At the r2SCAN+rVV10 level, a free-standing (112) slab of tetragonal (P42/nmc) Hf₀.₅Zr₀.₅O₂ with 8 cation layers (indices defined for lattice constants 3.6, 3.6, 5.2 Å, hafnium and zirconium occupying alternate planes, double-sided adsorption with 2 H₂O per side in a 37 Å² cell) (remark: not checked against measurements; it may have no barrier to the lower form; only metastable) shows a relative energy (vs. this slab's lowest-energy structure found) of 83 meV per cation.